Simulation summary

Formula, System, Theory, Remark, Result
"missing O atom with N added, near the boundary of amorphous HfO2 on amorphous InGa3Zn2O8", "z = 0.7 Å into amorphous InGa3Zn2O8, with z = 0 at interface 1", DFT-r2SCAN, one site in one model; a metastable level in HSE06; the glass itself may hold the carrier; includes a wider rearrangement of the stack; an unsure charge correction; the same calculation in HSE06 missed its lab check, defect level (+5/+4) above EV of a-InGa3Zn2O8 0.87 eV
extra O atom at an interstitial site near the amorphous Al2O3/amorphous InGa3Zn2O8 interface, "2.2 Å from interface 1 inside amorphous InGa3Zn2O8, coordinated by 1 Al + 1 In + 1 Zn in the +2 charge state and by 2 Al + 1 Ga + 1 Zn in the -2 state", TASK, one site in one model; the glass itself may hold the carrier; includes a wider rearrangement of the stack; the defect moves or rebonds away from this site; not converged with the cell's size; its depth differs with its charge; the same calculation in HSE06 missed its lab check, defect level (0/-2) above EV of a-InGa3Zn2O8 0.69 eV